We ran PBEsol at r²SCAN's lattice on the fluorine-silicon pair (F$_\text{O}$–Si$_\text{Hf}$) in monoclinic HfO$_2$ (q = +1, 3-coordinate O site, point group C1) and found that its interatomic distance d_Si–O from the defect Si, averaged over 2 adjacent O atoms is 1.737 Å and its d$_{min}$(F–Hf) at the defect is 2.130 Å.
When the silicon-vacancy pair (Si$_\text{Hf}$–V$_\text{Zr}$) in HfZrO$_4$ (hafnium zirconium oxide) (Pc) (polar orthorhombic phase, alternating Hf and Zr (001) layers, charge state -4, C1 symmetry) is calculated with PBEsol at r²SCAN's lattice, the interatomic distance d_Si–O from the defect Si, averaged over 2 adjacent O atoms is 1.619 Å.